Calculated properties

r2SCAN gives NiRu2Pt2 in I4/mmm a states at Fermi level with spin-orbit coupling of 1.02 per eV per atom and a cohesive energy with spin-orbit coupling of 5.46 eV/atom.
r2SCAN predicts that trigonal Sc2Au3Zn in P-3m1 has a states at the Fermi level of 0.48 per eV per atom.
r2SCAN predicts that rhombohedral Ca2Zn16Al in R3m has a field gradient Vzz (Al) of -1.79 ×10²¹ V/m², a field gradient's asymmetry (Al) of 0.00, a quadrupole coupling size (Al) of 6.35 MHz and a highest NQR line (Al) of 1.91 MHz.
r2SCAN+U shifted to the HSE06 gap gives triclinic Sr2ZrWO6 in P-1 a refractive index at 589 nm (at 11° from b) of 2.39, a refractive index at 589 nm (at 10° from a) of 2.40 and a refractive index at 589 nm (nearly perpendicular to the ab plane) of 2.53.
r2SCAN predicts that hexagonal Sc3Au2In3 in P-62m has an electrons per atom (filled shells, In 5p) of 2.4 and a band centre from the Fermi level (filled shells, In 5p) of -2.87 eV.
r2SCAN gives trigonal Ti3Pd4Sn2 in P-3m1 an interband ε2 (3 eV) of 15 and an interband ε2 (5 eV) of 9.2.
r2SCAN+rVV10 gives C4H8N4 in P21/c a shear modulus of 6.6 GPa, a Young's modulus of 17.0 GPa, a Poisson ratio of 0.28, a density of 1.40 g/cm³, a hydrostatic bulk modulus of 11.9 GPa and a universal anisotropy index of 1.6.
r2SCAN gives orthorhombic Mg2TiRh3 in Cmmm an absorption of a small sphere in water (400 to 700 nm) of 13 μm²/μm³ and an absorption of a small sphere in water (700 to 1350 nm) of 5.8 μm²/μm³.